Computed values

At the r²SCAN ΔSCF level, an O atom (neighbours Ga at 1.92 Å (which has 4 O), Zn at 1.96 Å (4 O), Zn at 2.07 Å (4 O), Zn at 2.08 Å (4 O); 2.9 Å from the defect) at an O vacancy (charge +2; the missing O was bonded to 2 In and 2 Zn; nearest metals In at 2.4 Å, Zn at 2.4 Å, In at 2.4 Å, Zn at 2.5 Å and Zn at 3.2 Å) in amorphous InGaZnO$_{4}$ generated with a cooling rate of 270 K/ps (remark: not checked against measurements; a learned potential made the glass; without the cell's charged background, about 0.2 eV higher per unit of positive charge) shows an O 1s BE shift vs. mean O BE of the defect-free film of 0.86 eV. At the HSE06 ΔSCF level, an O atom (bonded to 1 H at 0.99 Å, 1 Zn at 1.99 Å and 1 Hf at 2.10 Å; bonded to the added H; 0.7 Å into the amorphous InGaZnO4 from the interface) at an O vacancy with added H (charge +3; 0.2 Å into the amorphous InGaZnO4 from the interface) in a stack of amorphous HfO2 on amorphous InGaZnO4 (remark: atoms' shifts narrowly missed their lab check; one small model of the interface; includes a wider rearrangement of the stack; atoms move off their sites; the passivant doesn't stay bonded at the defect) shows an O 1s core-electron binding energy shift (ΔCEBE), zeroed at the interior average of the amorphous InGaZnO$_{4}$ film without the defect of 0.77 eV. According to LAK ΔSCF on r²SCAN geometries, an O atom (of a hydroxyl; neighbours In at 2.14 Å (which has 6 O), In at 2.31 Å (6 O); H at 0.968 Å; 0.97 Å from the defect) at interstitial H (charge -1; as a hydroxyl; nearest metals In at 2.6 Å, Ga at 2.8 Å, Ga at 2.8 Å, In at 2.9 Å and Ga at 3.0 Å) in amorphous ternary oxide containing indium and gallium in a mole ratio of 3 to 1 (remark: a learned potential made the glass; it may ionize in a larger cell; metals trap two of the electrons, and in HSE06 such forms are almost never as stable as charge +1; without the cell's charged background, about 0.2 eV higher per unit of positive charge) has an O 1s BE shift vs. mean O BE of the defect-free film of 1.22 eV. According to PBEsol ΔSCF on HSE06 geometries, an O atom (bonded to 2 Si at 1.61 to 1.64 Å with an angle of 152°; 2.1 Å from the defect's centre; 0.9 Å into the amorphous SiO2 from the interface) at an O vacancy (charge 0; 0.3 Å into the Si from the interface) in a stack of SiO$_{2}$/Si(001) stack (remark: atoms' shifts narrowly missed their lab check; one small model of the interface) has an O 1s core-electron binding energy shift (ΔCEBE), zeroed at the interior average of the amorphous SiO$_{2}$ film without the defect of -0.97 eV, an O 1s initial-state shift with respect to the average binding energy in the interior of the amorphous SiO$_{2}$ without the defect of 0.04 eV and a final-state contribution to the O 1s core-level shift relative to the mean line inside defect-free amorphous SiO$_{2}$ of -1.01 eV. At the RPBE ΔSCF on r²SCAN+rVV10 geometries level, an O atom (bonded to H and C; donating an H bond to O) of intact adsorbed HCOOH on Mo(110) with half a monolayer of O adsorbed at three-fold hollows in a (2×1) pattern (at a coverage of 0.89/nm²) (remark: not checked against measurements; at best metastable, as a reacted form is lower) shows a ΔBE(O 1s) vs. O bonded to H and C in HCOOH(g), bare-surface work function added of -2.55 eV. At the r²SCAN ΔSCF level, a H interstitial in sinoite (disilicon dinitride oxide) (charge +1, atom: O with 2 Si at 1.61 to 1.66 Å, 3.6 Å from the defect) (remark: such values missed their lab check) shows an E$_{B}$(O 1s) − E$_{B}$(O 1s, perfect crystal) of 1.04 eV, an initial-state O 1s binding-energy shift with respect to the pristine crystal of 1.06 eV and a screening contribution to the O 1s binding-energy shift with respect to the pristine crystal of -0.02 eV. At the HSE06 ΔSCF level, an O atom (bonded to 1 H at 0.96 Å, 1 Al at 1.90 Å and 1 In at 2.26 Å; bonded to the added H; 1.2 Å into the amorphous Al2O3 from the interface) at an O vacancy with added 2 H (charge +2; 0.1 Å into the amorphous Al2O3 from the interface) in a stack of amorphous Al2O3 on amorphous InGaZn4O7 (remark: atoms' shifts narrowly missed their lab check; one small model of the interface; includes a wider rearrangement of the stack; atoms move off their sites; includes this model's interface dipole) shows an O 1s core-electron binding energy shift (ΔCEBE), zeroed at the interior average of the amorphous InGaZn$_{4}$O$_{7}$ film without the defect of 2.06 eV. At the PBEsol ΔSCF on r²SCAN+rVV10 geometries level, an O atom (in C6H15O3Si; bonded to C and Si; accepting an H bond from O) of the adsorbed product of the step O-H* + Si(OEt)4 → O-Si(OEt)3* + EtOH on amorphous SiO$_{2}$ bearing 4.1 OH groups per square nanometer (at a coverage of 0.69/nm²) (remark: not checked against measurements; one small patch, and a learned potential made the glass; the surface is metastable, as it has a lower form; the product may have lower forms) shows an O 1s BE shift from O bonded to C and Si in TEOS vapor of 0.56 eV. At the HSE06 ΔSCF level, an O atom (bonded to 3 Al at 1.71 to 1.87 Å; 2.7 Å from the defect's centre; 5.2 Å into the amorphous Al2O3 from the interface at the Ga face (0001) of Al0.25Ga0.75N) at an O vacancy (charge +1; spin moment 1 μB; 3.2 Å into the amorphous Al2O3 from the interface at the N face (000-1) of Al0.25Ga0.75N) in a stack of Al$_{0.25}$Ga$_{0.75}$N(0001) with an overlayer of Al$_{2}$O$_{3}$ (remark: atoms' shifts narrowly missed their lab check; one small model of the interface; the glass has partly ordered; the mean of any spin-split line) shows an O 1s core-level shift relative to the same atom in the defect-free structure of 0.69 eV. At the PBEsol ΔSCF on r²SCAN+rVV10 geometries level, an O atom (in C12H15HfO; bonded to H and Hf, and to Hf of the surface; donating an H bond to O) of the adsorbed product of the step O-Hf(MeCp)2(OMe)* + H2O → O-Hf(MeCp)2(OH)* + MeOH (earlier: Hf(MeCp)2Me(OMe) binds at O-H and loses Me as CH4) on hydroxylated monoclinic HfO$_{2}$ ($\bar{1}$11) facet with 2.3 terminal OH and 2.3 μ-OH groups per nm² (at a coverage of 0.76/nm²) (remark: not checked against measurements; the product may have lower forms) shows an O 1s XPS peak shift in binding energy, referenced to O with 2 bonded H neighbours in H$_{2}$O vapour of -2.96 eV. At the PBEsol ΔSCF on HSE06 geometries level, an O atom (bonded to 1 Si at 1.60 Å and 1 Zr at 2.01 Å with an angle of 147°; 1.3 Å into the amorphous SiO2 from the interface) in a stack of monoclinic ZrO2(001) on amorphous SiO2 (remark: atoms' shifts narrowly missed their lab check; one small model of the interface; includes this model's interface dipole) shows an E$_{B}$(O 1s) − mean E$_{B}$(O 1s, monoclinic ZrO$_{2}$ interior) of 0.13 eV, an initial-state part of the O 1s shift (relative to the mean line inside the monoclinic ZrO2) of -0.73 eV and a final-state (screening) part of the O 1s shift (relative to the mean line inside the monoclinic ZrO2) of 0.86 eV. At the LAK ΔSCF on r²SCAN geometries level, an O atom (bonded to 1 Ti at 1.83 Å and 2 Hf at 2.07 to 2.10 Å; 2.8 Å from the defect's centre; 1.8 Å into the amorphous HfO2 from the electrode's outer plane) at interstitial O (1.8 Å into the amorphous HfO2 from the electrode's outer plane) in a stack of amorphous HfO2 between TiN(001) electrodes with 5.2 more O per nm² (remark: atoms' shifts narrowly missed their lab check; one small model of the interface; the stack has a lower, rebuilt form; includes a wider rearrangement of the stack; atoms move off their sites) shows an O 1s core-level shift relative to the same atom in the defect-free structure of -0.26 eV. At the HSE06 ΔSCF on r²SCAN geometries level, an O atom (neighbours Ga at 1.86 Å (which has 5 O), In at 2.08 Å (5 O), In at 2.08 Å (5 O)) in amorphous oxide with a metal composition of In:Ga:Zn = 1:2:1 (pristine, quenched model 2) (remark: not checked against measurements; a learned potential made the glass) shows an O 1s BE shift vs. mean O BE of the defect-free film of -0.37 eV. At the PBEsol ΔSCF on HSE06 geometries level, an O atom (bonded to 2 Si at 1.60 to 1.61 Å with an angle of 162°; 6.0 Å into the amorphous SiO2 from the interface at the N face (000-1) of GaN) in a stack of SiO2 on the polar faces of GaN (remark: atoms' shifts narrowly missed their lab check; one small model of the interface) shows an O 1s CLS vs. mean BE inside a-SiO$_{2}$ of -0.02 eV, an initial-state contribution to the O 1s core-level shift relative to the mean line inside the amorphous SiO$_{2}$ of -0.07 eV and a final-state term of ΔE$_{B}$(O 1s) relative to the mean line inside the a-SiO$_{2}$ of 0.05 eV. At the r²SCAN ΔSCF level, an O atom (bonded to 2 Si at 1.60 to 1.63 Å with an angle of 148°; 4.4 Å into the amorphous SiO2 from the electrode's outer plane) in a stack of a-HfO$_{2}$/a-SiO$_{2}$ between TiN(001) electrodes with 1.7 extra O atoms per nm² (remark: atoms' shifts narrowly missed their lab check; one small model of the interface; the shift's zero is unsure by a few tenths of an eV; includes this model's interface dipole) shows an oxygen 1s binding energy minus its average over the amorphous HfO$_{2}$ region 3 to 5.5 Å away from the metal of 1.84 eV. According to HSE06 ΔSCF on r²SCAN geometries, an O atom (neighbours Ga at 1.90 Å (which has 5 O), In at 2.05 Å (4 O), In at 2.20 Å (5 O), In at 2.38 Å (7 O); 2.59 Å from the defect) at an O vacancy holding one H (charge +1; as H on metal; the missing O was bonded to 3 In and 1 Zn; nearest metals Zn at 1.9 Å, In at 2.2 Å, In at 2.4 Å, In at 2.6 Å and In at 3.5 Å) in amorphous In-Ga-Zn oxide (In:Ga:Zn = 2:1:1) (remark: not checked against measurements; a learned potential made the glass; without the cell's charged background, about 0.2 eV higher per unit of positive charge) has an O 1s BE shift vs. mean O BE of the defect-free film of 0.19 eV. At the PBEsol ΔSCF on HSE06 geometries level, an O atom (bonded to 2 Si at 1.61 to 1.65 Å with an angle of 138°; 3.4 Å from the defect's centre; 0.8 Å into the amorphous SiO2 from the Si/SiO2 interface at the channel's lower face) at a Si dangling bond (backed by three Si) (charge 0; spin moment 1 μB; 0.7 Å into the Si from the Si/SiO2 interface at the channel's lower face) in a stack of Al2O3/SiO2 on Si(001) (remark: atoms' shifts narrowly missed their lab check; one small model of the interface; the mean of any spin-split line) shows an O 1s core-level shift relative to the same atom in the defect-free structure of -0.04 eV. At the PBEsol ΔSCF on HSE06 geometries level, an O atom (bonded to 1 Al at 1.74 Å, 1 Ga at 1.85 Å and 1 Zn at 2.01 Å; 4.0 Å from the defect's centre; 1.1 Å into the amorphous InGa3Zn2O8 from the interface) at an O vacancy with added 2 H (charge +4; 1.1 Å into the amorphous Al2O3 from the interface) in a stack of amorphous Al$_{2}$O$_{3}$ on an amorphous InGa$_{3}$Zn$_{2}$O$_{8}$ substrate (remark: atoms' shifts narrowly missed their lab check; one small model of the interface; includes a wider rearrangement of the stack; atoms move off their sites; the passivant doesn't stay bonded at the defect) shows an O 1s core-electron binding energy shift (ΔCEBE), zeroed at the interior average of the amorphous InGa$_{3}$Zn$_{2}$O$_{8}$ film without the defect of 0.66 eV, an O 1s initial-state shift with respect to the average binding energy in the interior of the amorphous InGa$_{3}$Zn$_{2}$O$_{8}$ without the defect of 0.17 eV and a final-state contribution to the O 1s core-level shift relative to the mean line inside defect-free amorphous InGa$_{3}$Zn$_{2}$O$_{8}$ of 0.49 eV. At the r²SCAN ΔSCF level, Ga on Ge's site in rutile GeO2 in P42/mnm (charge -1, atom: O with 2 Ge at 1.85 Å and 1 Ga at 1.94 Å, 1.9 Å from the defect) (remark: such values missed their lab check) shows an E$_{B}$(O 1s) − E$_{B}$(O 1s, perfect crystal) of -0.76 eV, an initial-state O 1s binding-energy shift with respect to the pristine crystal of -0.85 eV and a screening contribution to the O 1s binding-energy shift with respect to the pristine crystal of 0.09 eV. At the r²SCAN ΔSCF level, an O atom (bonded to 3 Hf at 2.09 to 2.19 Å and 1 Pt at 2.14 Å; 1.9 Å into the amorphous HfO2 from the electrode's outer plane) in a stack of amorphous HfO$_{2}$ MIM capacitor with Pt(111) electrodes (remark: atoms' shifts narrowly missed their lab check; one small model of the interface; the stack has a lower, rebuilt form; the shift's zero is unsure by a few tenths of an eV) shows an oxygen 1s binding energy minus its average over the amorphous HfO$_{2}$ region 3 to 5.5 Å away from the metal of 0.10 eV. At the r²SCAN ΔSCF level, an O atom (of a hydroxyl; neighbours Ga at 1.88 Å (which has 4 O), In at 2.14 Å (6 O); H at 0.973 Å; 0.97 Å from the defect) at interstitial H (charge +1; as a hydroxyl; nearest metals Ga at 2.4 Å, Ga at 2.6 Å, In at 2.7 Å, Ga at 2.9 Å and Ga at 3.6 Å) in amorphous ternary oxide containing indium and gallium in a mole ratio of 1 to 5 (remark: a learned potential made the glass; without the cell's charged background, about 0.2 eV higher per unit of positive charge) shows an O 1s BE shift vs. mean O BE of the defect-free film of 1.59 eV. According to PBEsol ΔSCF on r²SCAN geometries, an O atom (bonded to 1 Hf at 2.01 Å and 2 W at 2.02 to 2.09 Å; 2.6 Å from the defect's centre; 1.6 Å into the monoclinic HfO2(010) from the electrode's outer plane) at interstitial N (1.7 Å into the monoclinic HfO2(010) from the electrode's outer plane) in a stack of W(110)/m-HfO$_{2}$(010)/W(110) (+5.6 O/nm²) (remark: atoms' shifts narrowly missed their lab check; one small model of the interface; atoms move off their sites) has an O 1s core-level shift relative to the same atom in the defect-free structure of -0.50 eV, an initial-state part of the defect-induced O 1s BE shift (same atom, with vs. without the defect) of -0.21 eV and a ΔE$_{B}$^final(O 1s), screening term only, vs. the same atom without the defect of -0.29 eV. At the PBEsol ΔSCF on r²SCAN+rVV10 geometries level, an O atom (in H2O, which has no bond to the surface; bonded to 2 H; donating an H bond to Cl) of reacted H2O2 (split into H2O (with no bond to the surface) and O (on Si)) on Cl/Si(100)-(2×1) (1 ML, one Cl per dimer atom) (at a coverage of 0.85/nm²) (remark: not checked against measurements; other products may be lower) shows a shift in oxygen 1s binding energy from that of oxygen bonded to hydrogen and oxygen in H$_{2}$O$_{2}$ vapor of -2.99 eV. According to r²SCAN ΔSCF, an O atom (bonded to 3 Al at 1.80 to 2.02 Å and 1 Ti at 2.10 Å; 2.0 Å into the amorphous Al2O3 from the electrode's outer plane) in a stack of metal-insulator-metal stack (amorphous Al$_{2}$O$_{3}$, TiN(001) electrodes) (remark: atoms' shifts narrowly missed their lab check; one small model of the interface; the stack has a lower, rebuilt form; the shift's zero is unsure by a few tenths of an eV) has an oxygen 1s binding energy minus its average over the amorphous Al$_{2}$O$_{3}$ region 3 to 5.5 Å away from the metal of -0.90 eV.